DFT results

r2SCAN run on trigonal Ni₂In₃(101̄0) slab [#164], 11.3 Å film finished: DOS within ~0.2 eV of EF = 0.467 states/eV per atom
r²SCAN+rVV10 run on TaGeC2 [P63mc], (10-10) surface, 11.3 Å film finished: DOS within ~0.2 eV of EF = 0.254 states/eV per atom